When Fe5Pt3Ni4 in Pm is calculated with PBEsol, the shortest Fe–neighbor distance in the first coordination shell is 2.510 Å and the longest Fe bond length in the first coordination shell is 2.689 Å.

When FeCoPt in C2/m is calculated with PBEsol, the shortest Fe–neighbor distance in the first coordination shell is 2.552 Å and the longest Fe bond length in the first coordination shell is 2.646 Å.

When MnFe2 in C2/m is calculated with PBEsol, the shortest Fe–neighbor distance in the first coordination shell is 2.402 Å and the longest Fe bond length in the first coordination shell is 2.486 Å.

When NiFe in Cm is calculated with PBE, the shortest Fe–neighbor distance in the first coordination shell is 2.480 Å and the longest Fe bond length in the first coordination shell is 2.563 Å.

We ran LDA on MnFe3 in C2/m and found that its shortest Fe–neighbor distance in the first coordination shell is 2.391 Å and its longest Fe bond length in the first coordination shell is 2.403 Å.

When Ru2FeNi in C2/m is calculated with PBEsol, the shortest Fe–neighbor distance in the first coordination shell is 2.543 Å and the longest Fe bond length in the first coordination shell is 2.605 Å.

When Fe5Ni in C2/m is calculated with PBEsol, the shortest Fe–neighbor distance in the first coordination shell is 2.427 Å and the longest Fe bond length in the first coordination shell is 2.447 Å.

We ran PBE on Fe4PtNi3 in C2/m and found that its shortest Fe–neighbor distance in the first coordination shell is 2.485 Å and its longest Fe bond length in the first coordination shell is 2.682 Å.